DFT results

ωB97M-V//r2SCAN+rVV10 run on amorphous TiO2 with 4.1 OH/nm², MoO2Cl2 adsorbed on a full inhibitor layer of trimethoxy(propyl)silane (bound by Si(nPr)(OMe)3 + H* → SiC5H13O2* + CH4O; 2.0 per nm²), slab cell with a surface area of 1.46 nm² (remark: not checked against measurements; one patch of a glass that a learned potential made) finished: adsorption energy for molecular (undissociated) adsorption, negative if favorable = -1.37 eV
HSE06 on r2SCAN geometries run on a-InGaZnO4, O atom (bonded to 2 In, 1 Ga and 1 Zn; 2.81 Å from the defect) at interstitial H (charge +1; as a hydroxyl; nearest metals Ga at 2.5 Å, In at 2.7 Å, In at 2.8 Å, Ga at 3.1 Å and In at 3.1 Å) (remark: such values missed their lab check; a learned potential made the glass) finished: oxygen-17 quadrupolar coupling C_Q = 2.39 MHz
r2SCAN+rVV10 run on amorphous SiO2 with 4.1 OH per nm², reaction ethanedithiol → C2H5S2* + H* (by S-H scission, opening one of the surface's Si-O bonds; ethanedithiol = 1,2-ethanedithiol), 1.45 nm² cell (remark: one patch of a glass that a learned potential made; the slab has a lower form) finished: interatomic distance across the newly formed H–O bond in the relaxed product = 0.97 Å, interatomic distance across the newly formed S–Si bond in the relaxed product = 2.11 Å
RPBE run on N at the Σ3 symmetric tilt boundary with (112) boundary plane and [1-10] tilt axis in fcc Ir, 1 solute atom per 0.72 nm² (remark: only its sign in r2SCAN was checked against measurements) finished: ΔW_sep per solute atom (Rice-Wang), solute at the most stable site of either fracture surface, negative for embrittlement = -2.88 eV
transition-state theory on rev-vdW-DF2//r2SCAN+rVV10 run on bare W(110), reaction Hf(NMe2)4 → C8H23HfN4* + H* (by C-H scission; Hf(NMe2)4 = tetrakis(dimethylamido)hafnium) at a full inhibitor layer of acetic acid (bound by AcOH → C2H3O2* + ½ H2; 7.4 per nm²), less one molecule per cell,, 1.48 nm² cell, gas at 10 Pa (remark: not checked against measurements; with estimated vibrations) finished: Arrhenius activation energy for reaction from the adsorbed state (250 °C) = 2.14 eV, base-10 logarithm of the unimolecular rate constant from the adsorbed state in s⁻¹ at 250 °C = -12.1, log10 of the reactive sticking probability at 250 °C = -28.0
r²SCAN run on stack of La-doped HfO2/SiO2 on Si(001), interface 3, the second interface of SiO2 with HfO2 (remark: one small model of the interface; the same calculation in HSE06 missed its lab check) finished: hole barrier from the VBM of amorphous SiO2 to the VBM of amorphous HfO2 (valence band offset) = -0.85 eV, electron barrier height from the amorphous SiO2 CBM to the amorphous HfO2 CBM = -1.07 eV
PBEsol run on Rh2 on S-deficient monolayer MoS2 (freestanding, one S vacancy per 16 top S sites), lowest-lying isomer found, unreacted with the support (remark: the same calculation in r2SCAN+rVV10 missed its lab check) finished: E_f/atom, referenced to the bulk metal = 1.61 eV, average energy per atom needed to remove all atoms of the cluster from the surface to vacuum as free atoms = 5.06 eV
harmonic transition-state theory on r2SCAN+rVV10//rev-vdW-DF2 run on CHCHCHCHC* → CHCHCHC* + CH* on Al/Ir-terminated IrAl(110) (remark: the same calculation in rev-vdW-DF2 missed its lab check on barriers) finished: log10 k_f(200 °C) in s⁻¹ = 0.8, log10 k_f(300 °C) in s⁻¹ = 3.0, log10 k_f(400 °C) in s⁻¹ = 4.6, log10 k_b (s⁻¹ per site, unit coverages) at 300 °C = 3.7